Simulation summary

* trigonal Ti9O2N4(11-21) surface in P-3c1: r2SCAN meta-GGA specific surface energy 2.5 J m-2
* Pd8Au2Te in C2/m, (51-1) surface: r2SCAN meta-GGA specific surface energy 1.2 J m-2
* monoclinic Ti4ScN5(101) surface in C2/m: r2SCAN meta-GGA specific surface energy 1.5 J m-2
* orthorhombic Cr3V2Si3(211) surface in Ibam: r2SCAN meta-GGA specific surface energy 2.2 J m-2
* MnGa2 in P-1, (212) surface: r2SCAN meta-GGA specific surface energy 1.0 J m-2
* hexagonal SrBa3Sb2O9(10-14) surface in P6_3/m: r2SCAN meta-GGA specific surface energy 0.9 J m-2
* orthorhombic Ni2YSi(101) surface in Pnma, spin polarisation off: GGA-PBEsol specific surface energy 1.6 J m-2
* tetragonal Cu3Pd4Si(101) surface in I4/mmm: r2SCAN meta-GGA specific surface energy 1.6 J m-2
* monoclinic InNaCl4(51-1) surface in C2/m: r2SCAN+rVV10 specific surface energy 0.2 J m-2
* monoclinic BeHg2Te3(22-1) surface in Cc: r2SCAN+rVV10 specific surface energy 0.4 J m-2
* AgZn2InS4 in I-4, (110) surface: r2SCAN+rVV10 specific surface energy 0.9 J m-2
* triclinic PtSi29N40(010) surface in P1: r2SCAN meta-GGA (remark: may be polar) specific surface energy 2.4 J m-2
* HgCd3Te4 in P-43m, (110) surface: r2SCAN+rVV10 specific surface energy 0.3 J m-2
* monoclinic Ag24Sb7PS32(11-1) surface in Cm: r2SCAN meta-GGA specific surface energy 0.3 J m-2
* tetragonal CuIrZr4(110) surface in I422: r2SCAN meta-GGA specific surface energy 1.9 J m-2
* Sc2Ga in P63/mmc, (11-20) surface: r2SCAN meta-GGA specific surface energy 1.3 J m-2
* tetragonal RhMn2Ti3(102) surface in P4/mmm: r2SCAN meta-GGA specific surface energy 2.2 J m-2
* AuBe5-type Ni5Zr(110) surface: r2SCAN meta-GGA specific surface energy 2.4 J m-2
* triclinic Al15Ag16BSe8S24(11-2) surface in P1: r2SCAN meta-GGA specific surface energy 0.6 J m-2
* cubic SnLa3(111) surface in Pm-3m: r2SCAN meta-GGA specific surface energy 0.8 J m-2
* Mn3Al in Fm-3m, (331) surface: r2SCAN meta-GGA (remark: perhaps lowered by a distortion) specific surface energy 1.7 J m-2
* o'-P2O5(100) surface: r2SCAN+rVV10 specific surface energy 0.4 J m-2
* monoclinic TaSmO4(010) surface in C2/c: r2SCAN meta-GGA specific surface energy 0.8 J m-2
* orthorhombic Ga3Pd4La2(111) surface in Cmce: r2SCAN meta-GGA specific surface energy 1.1 J m-2
* monoclinic Zr5N6(021) surface in C2/m: DFT-LDA specific surface energy 1.9 J m-2
* cubic RuFe(101) surface in Pm-3m: r2SCAN meta-GGA specific surface energy 2.6 J m-2
* hexagonal Zr5Ge3C(11-20) surface in P6_3/mcm: r2SCAN meta-GGA specific surface energy 1.9 J m-2
* monoclinic In15ScSb16(041) surface in Cm: r2SCAN+rVV10 specific surface energy 0.5 J m-2
* Hf3TiO8 in I-42m, (105) surface: r2SCAN meta-GGA specific surface energy 1.5 J m-2
* PrMg2Ni8Pd in R-3m, (10-17) surface: r2SCAN meta-GGA specific surface energy 1.8 J m-2
* cubic SnHfSrBaO6(100) surface in F-43m: r2SCAN meta-GGA specific surface energy 1.2 J m-2
* triclinic ReHg8Cu15Si8Te24S8(01-1) surface in P1: r2SCAN+rVV10 specific surface energy 0.5 J m-2